formula  symmetry  system  theory  result
ZrWNi  Imma  spins alternating (010) planes  r²SCAN  mean atomic volume 16 Å^3/atom
tetragonal Hf₂O₆SnSr  P4/mmm, tetragonal  -  GGA-PBE  density ρ 7.724 g cm⁻³; mean nearest-neighbor separation 2.238 angstrom; length of lattice vector a 4.138 angstrom; c-axis lattice parameter 8.280 angstrom; average nearest-neighbor distance at the 6-coordinate Hf site 2.069 angstrom
trigonal Pb₃S₂Se  P3̄m1, trigonal  -  r²SCAN  lowest zone-center optical phonon frequency (negative if imaginary) 43.08 cm-1
tetragonal O₇Pb₃Zr₂  I4/mmm, tetragonal  at 12 GPa  GGA-PBE  electron effective mass 0.38 m_e